| compound | space group | method | result |
|---|---|---|---|
| Cu2MgSi4O12 | P-1 | DFT-r2SCAN | minimum Si–O interatomic distance 1.61 Å; minimum Cu–O interatomic distance 1.79 Å; minimum Mg–O interatomic distance 2.00 Å |
| KSrBeCl$_5$ | C2/c, no. 15 | r2SCAN+rVV10 | minimum Be–Cl interatomic distance 2.04 Å; minimum Sr–Cl interatomic distance 2.75 Å; minimum K–Cl interatomic distance 2.95 Å |
| Ca9In4 | I4/m | DFT-r2SCAN | minimum Ca–In interatomic distance 3.21 Å |
| Ba$_2$PtAg$_3$Sn$_4$ | P-4m2, no. 115 | DFT-r2SCAN | minimum Ag–Sn interatomic distance 2.74 Å; minimum Pt–Sn interatomic distance 2.74 Å; minimum Ba–Pt interatomic distance 3.65 Å |
| ZnPdGaO$_4$ | C2/m, no. 12 | DFT-r2SCAN | minimum Ga–O interatomic distance 1.91 Å; minimum Zn–O interatomic distance 1.92 Å; minimum Pd–O interatomic distance 2.03 Å |
| CaLa$_2$Ir | R-3m, no. 166 | DFT-r2SCAN | minimum La–Ir interatomic distance 2.86 Å; Ca–Ca nearest-neighbor distance 4.18 Å |
| K$_4$U$_3$ZrSe$_8$ | R-3m, no. 166 | r2SCAN+rVV10 | minimum Zr–Se interatomic distance 2.81 Å; minimum U–Se interatomic distance 2.93 Å; minimum K–Se interatomic distance 3.23 Å |
| RbLaCuO3 | C2/m | r2SCAN+U | minimum Cu–O interatomic distance 1.93 Å; minimum La–O interatomic distance 2.44 Å; minimum Rb–O interatomic distance 2.86 Å |